1. an O vacancy near the interface of amorphous Al2O3 on amorphous InGaZnO4, 5.1 Å into the amorphous Al2O3 from interface 1: r²SCAN (remark: one site in one model; shallow levels aren't counted; a nearby site is lower; a lower state of another sort isn't counted; a lower structure may be missing) stable charge across the gap of amorphous InGaZnO4 2 e
2. vacant O site near the boundary between non-crystalline SiO2 and non-crystalline InGaZnO4 (model 2), 0.5 Å into the amorphous InGaZnO4 from interface 1, at a site bonded to 1 In + 1 Si + 1 Zn: r²SCAN (remark: one site in one model; shallow levels aren't counted; includes a wider rearrangement of the stack; a lower structure may be missing) stable charge across the gap of amorphous InGaZnO4 2 e